PBEsol on HSE06 geometries run on elemental silicon, Ta_i, charge 0, spin 1/2, about C3v symmetry, nucleus: Si with 4 Si at 2.35 to 2.48 Å and 1 Ta at 2.73 Å, 2.73 Å from the atom with the most spin, mean of 3 alike (remark: sensitive to the k-mesh) finished: Voronoi spin population of the atom = 0.057 electrons